Calculated properties

Formula	Symmetry	Case	Method	Remark	Result
MoCo$_{5}$	#189	-	DFT-r2SCAN	doubtful	N(E) within ~0.2 eV of E$_{F}$ 0.982 states/eV per atom; electron spin polarization in an energy window around E$_{F}$ -38.52 %; largest single-site spin moment (m$_{max}$) 1.608 μ_B
TiTaSn(001)	#139	7.3 Å thick layer	TASK	-	N(E) within ~0.2 eV of E$_{F}$ 0.633 states/eV per atom
W$_{4}$Mo$_{5}$(110)	#139	6.7 Å thick layer	r2SCAN+SOC	-	N(E) within ~0.2 eV of E$_{F}$ 0.811 states/eV per atom
CoNi(11$\bar{2}$0)	#187	3.7 Å thick layer	DFT (LDA)	-	N(E) within ~0.2 eV of E$_{F}$ 1.824 states/eV per atom; electron spin polarization in an energy window around E$_{F}$ -79.50 %; largest single-site spin moment (m$_{max}$) 1.859 μ_B
Ca3Pt2In3	P-62m	-	r2SCAN+SOC	-	N(E) within ~0.2 eV of E$_{F}$ 0.538 states/eV per atom
ZrIr$_{2}$Zn(110)	#225	6.6 Å thick layer	HSE12+SOC	doubtful	N(E) within ~0.2 eV of E$_{F}$ 0.362 states/eV per atom
Ir$_{2}$In$_{3}$	-	slab model of the (0001) surface, thickness ≈ 11 Å, Zn substituted for the outermost In	optB88-vdW	-	N(E) within ~0.2 eV of E$_{F}$ 0.452 states/eV per atom
CaPtGe(10$\bar{1}$0)	#189	18.2 Å thick layer	vdW-DF2	-	N(E) within ~0.2 eV of E$_{F}$ 0.444 states/eV per atom
Co2Si3	-	(0001) film, about 9 Å thick, with Al for the outermost Si	DFT (LDA)	-	N(E) within ~0.2 eV of E$_{F}$ 0.290 states/eV per atom
Nb$_{2}$Co	-	slab model of the (101) surface, thickness t ≈ 10 Å	DFT-PBEsol	-	N(E) within ~0.2 eV of E$_{F}$ 1.158 states/eV per atom
Sc$_{6}$BiSe$_{3}$(010)	#11	7.7 Å thick layer	DFT-HSE06	-	N(E) within ~0.2 eV of E$_{F}$ 0.592 states/eV per atom
Nb$_{2}$RhS$_{6}$	#12	ultrathin sheet, 2-layer slab	DFT (LDA)	-	N(E) within ~0.2 eV of E$_{F}$ 0.332 states/eV per atom